Simulation summary

| crystal | space group | case | theory | result |
|---|---|---|---|---|
| Pt2S2SeTe | Cm | neutral Se vacancy (site 1 of 2), 36-atom cell | r2SCAN | near-Fermi-level density of states (DOS, window half-width ≈ 0.4 eV) 0.232 states/eV per atom |
| rhombohedral Hf₂MnCo₃ intermetallic | R3̄m, #166 | Ir dopant on a Co site, 1 in 12 | MACE-MPA-0 (machine-learned potential) | substitution energy E_sub -0.84 eV |